Computed values

At the DFT-r2SCAN level, PrPdSi3 in I4mm, tetragonal shows a shear modulus of 54 GPa and a Young's modulus of 140 GPa.
According to DFT-r2SCAN, Nd3TaO7 in C222_1, orthorhombic has a shear modulus of 77 GPa and a Young's modulus of 195 GPa.
At the DFT-r2SCAN level, Zr3SiO8 in I-42m, tetragonal shows a shear modulus of 40.1 GPa and a Young's modulus of 114 GPa.
According to r2SCAN+rVV10, NaGaTe2 in Pna2_1, orthorhombic has a shear modulus of 11.5 GPa and a Young's modulus of 28.8 GPa.
At the DFT-r2SCAN level, KSm2Hg2Tl in P4/mmm, tetragonal shows a shear modulus of 15.7 GPa and a Young's modulus of 41 GPa.
At the DFT-r2SCAN level, L21 YPd2In shows a shear modulus of 34 GPa and a Young's modulus of 93 GPa.
At the r2SCAN+rVV10 level, KBr3 in R-3m shows a shear modulus of 4.4 GPa and a Young's modulus of 12 GPa.
At the DFT-r2SCAN level, tetragonal Lu2Ge2O7 shows a shear modulus of 69 GPa and a Young's modulus of 180 GPa.